Task: estimate the r2SCAN+U result for Ba<sub>2</sub>CrMoO<sub>6</sub> in I4/mmm.
Answer: formation enthalpy -2.70 eV per atom

Q: What does r2SCAN give for Hf<sub>2</sub>ZrNi<sub>4</sub>Bi<sub>4</sub> in I-42m (remark: without LO-TO splitting)?
A: The highest phonon wavenumber at q = 0 (without LO–TO splitting) is 228 cm^-1.

Q: What does r2SCAN+U give for Ba<sub>2</sub>Ti<sub>6</sub>O<sub>13</sub> in C2/m?
A: The percentage lattice strain Δa/a at 1% volume dilatation is 0.56, the percentage b-axis strain at 1% volumetric strain is 0.19 and the percent change in lattice parameter c per 1% change in volume is 0.28.

Task: estimate the r2SCAN with spin–orbit coupling result for digallium tritelluride in I4<sub>1</sub>md (remark: The undoped crystal's own electrons and holes change the coefficient by 10 μV/K or more up to 10¹⁸ per cm³ at 900 K, and the second set's often at heavier doping and lower temperature too. Those values hang on the gap, and on giving electrons and holes the same relaxation time. r2SCAN usually makes a gap too narrow. HSE06 gives these bands a gap of 1.41 eV).
Answer: S (undoped, τ ∝ 1/DOS, 600 K) 447 μV K⁻¹ and S (undoped, τ ∝ 1/DOS, 900 K) 285 μV K⁻¹

Task: estimate the r2SCAN result for BiGaO3 in Pcca (at 300 K).
Answer: median speed of heat-carrying phonons along the lowest-κ direction 1.3 km/s and median lifetime of phonons carrying heat along the worst-conducting direction 8.7 ps

Task: estimate the r2SCAN result for wurtzite-stannite Cu<sub>2</sub>CdSiS<sub>4</sub>.
Answer: percentage lattice strain Δa/a at 1% volume dilatation 0.31, percentage b-axis strain at 1% volumetric strain 0.40 and percent change in lattice parameter c per 1% change in volume 0.28

Q: What does r2SCAN+rVV10 give for zinc perrhenate in P-3m1 (remark: has imaginary modes)?
A: The largest imaginary phonon frequency is -36 cm^-1 and the upper limit of the phonon spectrum is 1053 cm^-1.

Task: estimate the r2SCAN+rVV10 and r2SCAN result for Ba2SeS in I41/amd.
Answer: vibrational frequency with the highest IR intensity 128 cm^-1, IR intensity of the most intense mode 427 km/mol, IR intensity summed over all modes 1125 km/mol and highest LO frequency of the IR-active modes 239 cm^-1

Task: estimate the HSE06 result for Ni<sub>2</sub>ScSbO<sub>6</sub> in R3.
Answer: ε<sub>inf</sub> 4.18, index of refraction (n) 2.04, birefringence 0.017, sub-gap reflectivity R 0.118 and electronic polarisability 13.3 Å³ per formula unit

Q: What does r2SCAN give for Ag<sub>2</sub>HgSiSeS<sub>3</sub> in Cm?
A: The specific heat at constant volume at 298 K is 0.293 J/g·K.

Q: What does r2SCAN give for hexagonal gadox?
A: The root mean square atomic displacement (Gd, ∥ c, 298 K) is 0.065 angstrom, the root mean square atomic displacement (Gd, ⊥ c, 298 K) is 0.062 angstrom, the root mean square atomic displacement (O, ∥ c, 298 K) is 0.075 angstrom, the root mean square atomic displacement (O, ⊥ c, 298 K) is 0.075 angstrom, the root mean square atomic displacement (S, ∥ c, 298 K) is 0.071 angstrom and the root mean square atomic displacement (S, ⊥ c, 298 K) is 0.076 angstrom.

Task: estimate the r2SCAN result for LiMgAlF<sub>6</sub> in P321.
Answer: upper limit of the phonon spectrum 724 cm^-1, maximum ω<sub>LO</sub>(Γ) 724 cm^-1, average phonon frequency 355 cm^-1, Θ<sub>D</sub> from the first moment of the phonon DOS 680 K, largest phonon band gap 39 cm^-1 and energy of zero-point lattice vibrations 65.9 meV/atom

Q: What does r2SCAN+U give for Mg<sub>5</sub>Ni<sub>3</sub>O<sub>8</sub> in R-3m?
A: The √⟨u²⟩ per Cartesian component for Mg at 0 K is 0.047 angstrom, the √⟨u²⟩ per Cartesian component for Ni at 0 K is 0.037 angstrom and the √⟨u²⟩ per Cartesian component for O at 0 K is 0.051 angstrom.

Task: estimate the r2SCAN result for SrScO(BO<sub>3</sub>) in Pnma (T/K = 600).
Answer: κ<sub>L</sub> along a in a single 100 nm grain 1.9 W/(m K), lattice contribution to the thermal conductivity along b within one grain of size 100 nm 3.5 W/(m K) and lattice thermal conductivity along the c axis within a single 100 nm grain 1.9 W/(m K)

Q: What does r2SCAN+rVV10 give for CdGa<sub>4</sub>Sb<sub>4</sub>Se in R3m (T/K = 600)?
A: The phonon thermal conductivity along the a axis is 5.3 W/(m K), the b-direction phonon thermal conductivity k<sub>ph</sub> is 5.3 W/(m K) and the κ<sub>ph</sub> ∥ c is 3.3 W/(m K).

In the lab, ZrO2 (phase not stated) shows a static permittivity of 25 (gate dielectric).
Task: estimate the r2SCAN result for orthorhombic-I ZrO2 in Pbca.
Answer: low-frequency dielectric constant 20.7

Task: estimate the r2SCAN result for Cu<sub>2</sub>CdSiSe<sub>3</sub>S in Cm.
Answer: maximum Pockels coefficient r<sub>max</sub> 3.14 pm/V, largest EO figure of merit n³r 72.3 pm/V and maximum n³r/ε with ε along the applied field 6.66 pm/V

Task: estimate the r2SCAN+U and HSE06 result for Zn<sub>2</sub>FeSbO<sub>6</sub> in R3.
Answer: ε<sub>inf</sub> 4.48, ionic contribution to the dielectric constant 14.1, index of refraction (n) 2.12, birefringence 0.031, sub-gap reflectivity R 0.128 and electronic polarisability 13.6 Å³ per formula unit

Task: estimate the r2SCAN with spin–orbit coupling result for holes in LaScMoO6 in P312.
Answer: largest ratio of power factor to scattering time at 300 K 17 ×10¹⁰ W/(m K² s), largest ratio of power factor to scattering time at 600 K 25 ×10¹⁰ W/(m K² s) and largest ratio of power factor to scattering time at 900 K 29 ×10¹⁰ W/(m K² s)

Q: What does r2SCAN give for CaBiSbO<sub>6</sub> in P-31c (T/K = 300)?
A: The phonon frequency below which 50% of the heat is carried is 60 cm^-1 and the phonon frequency below which 90% of the heat is carried is 178 cm^-1.

Q: What does r2SCAN give for MoAl<sub>5</sub> in P6<sub>3</sub>22?
A: The root mean square atomic displacement (Mo, ∥ c, 298 K) is 0.053 angstrom, the root mean square atomic displacement (Mo, ⊥ c, 298 K) is 0.054 angstrom, the root mean square atomic displacement (Al, ∥ c, 298 K) is 0.071 angstrom and the root mean square atomic displacement (Al, ⊥ c, 298 K) is 0.076 angstrom.

Task: estimate the r2SCAN+U and HSE06 result for MnGeF6 in Fm-3m (remark: has imaginary modes).
Answer: ε<sub>inf</sub> 1.97, index of refraction (n) 1.40, birefringence 0.000, sub-gap reflectivity R 0.028, electronic polarisability 6.95 Å³ per formula unit and highest LO frequency of the IR-active modes 694 cm^-1

Q: What does HSE06 with spin–orbit coupling give for electron transport in lanthanum stannate in Fd-3m?
A: The S at carrier concentration 1e+18 cm⁻³ and T = 900 K is -501 μV K⁻¹, the S at carrier concentration 1e+19 cm⁻³ and T = 900 K is -305 μV K⁻¹ and the S at carrier concentration 1e+20 cm⁻³ and T = 900 K is -130 μV K⁻¹.

Q: What does r2SCAN give for NbCoGe in Pnma?
A: The √⟨u²⟩ per Cartesian component for Nb at 298 K is 0.063 angstrom, the √⟨u²⟩ per Cartesian component for Co at 298 K is 0.064 angstrom and the √⟨u²⟩ per Cartesian component for Ge at 298 K is 0.063 angstrom.